Compound	Space group	Method	Result
IrLa5Ge2	Pnma	r²SCAN	mean Bader charge (La) 1.21 e; mean Bader charge (Ir) -2.23 e; mean Bader charge (Ge) -1.92 e
Mn3Ti2Si	P63/mmc	r²SCAN	mean Bader charge (Ti) 1.26 e; mean Bader charge (Mn) -0.49 e; mean Bader charge (Si) -1.06 e
Fe8Mn3CuO16	R3m	r2SCAN+U	mean Bader charge (Cu) 1.14 e; mean Bader charge (Mn) 1.54 e; mean Bader charge (Fe) 1.90 e; mean Bader charge (O) -1.31 e
Ta3FeS6	P6322	r²SCAN	mean Bader charge (Fe) 1.09 e; mean Bader charge (Ta) 1.71 e; mean Bader charge (S) -1.04 e
In3BiTe4	Immm	r2SCAN+rVV10	mean Bader charge (Bi) 0.61 e; mean Bader charge (In) 0.65 e; mean Bader charge (Te) -0.64 e
ZnAu4Sc2Y	R-3m	r²SCAN	mean Bader charge (Y) 1.80 e; mean Bader charge (Sc) 1.65 e; mean Bader charge (Au) -1.36 e; mean Bader charge (Zn) 0.34 e
ZnBa2F6	Cmce	r²SCAN	mean Bader charge (Ba) 1.72 e; mean Bader charge (Zn) 1.49 e; mean Bader charge (F) -0.82 e
La2Pd4GaSn3	P-4m2	r²SCAN	mean Bader charge (La) 1.60 e; mean Bader charge (Pd) -0.93 e; mean Bader charge (Ga) 0.13 e; mean Bader charge (Sn) 0.12 e
Au2Pt2Sr5	Cmce	r²SCAN	mean Bader charge (Sr) 1.32 e; mean Bader charge (Pt) -1.78 e; mean Bader charge (Au) -1.51 e
HgMgBaF6	Imma	r²SCAN	mean Bader charge (Ba) 1.75 e; mean Bader charge (Mg) 1.79 e; mean Bader charge (Hg) 1.34 e; mean Bader charge (F) -0.81 e
HgZnAsO5H	Pnma	r²SCAN	mean Bader charge (Hg) 1.15 e; mean Bader charge (Zn) 1.43 e; mean Bader charge (H) 0.62 e; mean Bader charge (As) 2.80 e; mean Bader charge (O) -1.20 e
NbYSi	I4/mmm	r²SCAN	mean Bader charge (Y) 1.51 e; mean Bader charge (Nb) 0.40 e; mean Bader charge (Si) -1.91 e
Ag2Ba2Br	R-3m	r2SCAN+rVV10	mean Bader charge (Ba) 1.27 e; mean Bader charge (Ag) -0.81 e; mean Bader charge (Br) -0.93 e
Ag2GeF6	P21/c	r²SCAN	mean Bader charge (Ag) 0.83 e; mean Bader charge (Ge) 2.78 e; mean Bader charge (F) -0.74 e
WRuB	C2/m	r²SCAN	mean Bader charge (W) 0.89 e; mean Bader charge (Ru) -0.33 e; mean Bader charge (B) -0.56 e
MoAt3	P63/mcm	r2SCAN+rVV10	mean Bader charge (Mo) 0.97 e; mean Bader charge (At) -0.32 e
AlPd4Ca2Ge3	P-4m2	r²SCAN	mean Bader charge (Ca) 1.44 e; mean Bader charge (Pd) -1.05 e; mean Bader charge (Al) 1.59 e; mean Bader charge (Ge) -0.08 e
Cu2Sb-type dimanganese antimonide	-	r²SCAN	mean Bader charge (Mn) 0.49 e; mean Bader charge (Sb) -0.97 e
Ir3Ca2O9	Im-3	r²SCAN	mean Bader charge (Ca) 1.67 e; mean Bader charge (Ir) 1.91 e; mean Bader charge (O) -1.01 e
CuPbRbCl4	P21/m	r2SCAN+rVV10	mean Bader charge (Rb) 0.87 e; mean Bader charge (Pb) 1.30 e; mean Bader charge (Cu) 0.61 e; mean Bader charge (Cl) -0.70 e
PtRh3Ca2Ge4	P-4m2	r²SCAN	mean Bader charge (Ca) 1.43 e; mean Bader charge (Rh) -0.83 e; mean Bader charge (Pt) -0.94 e; mean Bader charge (Ge) 0.14 e
BaAu2GeS4	C2221	r²SCAN	mean Bader charge (Ba) 1.57 e; mean Bader charge (Au) 0.09 e; mean Bader charge (Ge) 1.38 e; mean Bader charge (S) -0.78 e
InLiFr2Sb2	Ibam	r2SCAN+rVV10	mean Bader charge (Fr) 0.68 e; mean Bader charge (Li) 0.88 e; mean Bader charge (In) 0.42 e; mean Bader charge (Sb) -1.33 e
PbN3Cl	P21/m	r²SCAN	mean Bader charge (Pb) 1.43 e; mean Bader charge (N) -0.25 e; mean Bader charge (Cl) -0.68 e
AlCr8Nb3	P3m1	r²SCAN	mean Bader charge (Nb) 0.76 e; mean Bader charge (Cr) -0.40 e; mean Bader charge (Al) 0.89 e
Ga2CaBr8	C2/m	r2SCAN+rVV10	mean Bader charge (Ca) 1.57 e; mean Bader charge (Ga) 1.40 e; mean Bader charge (Br) -0.55 e
Mo6HfErRb5O24	R-3c	r²SCAN	mean Bader charge (Rb) 0.90 e; mean Bader charge (Er) 2.30 e; mean Bader charge (Hf) 2.78 e; mean Bader charge (Mo) 2.71 e; mean Bader charge (O) -1.08 e
Al10Ir2Y	Cmcm	r²SCAN	mean Bader charge (Y) 1.57 e; mean Bader charge (Ir) -5.77 e; mean Bader charge (Al) 1.00 e
Ba5AuN	C2/c	r²SCAN	mean Bader charge (Ba) 0.74 e; mean Bader charge (Au) -1.83 e; mean Bader charge (N) -1.90 e
AgPdHf	Cmcm	r²SCAN	mean Bader charge (Hf) 1.74 e; mean Bader charge (Pd) -1.13 e; mean Bader charge (Ag) -0.61 e
Bi3Ag8Ca	P3m1	r²SCAN	mean Bader charge (Ca) 1.42 e; mean Bader charge (Ag) -0.18 e; mean Bader charge (Bi) 0.00 e
C16H8F4N2	C2/c	r2SCAN+rVV10	mean Bader charge (C) 0.29 e; mean Bader charge (H) 0.09 e; mean Bader charge (N) -1.28 e; mean Bader charge (F) -0.68 e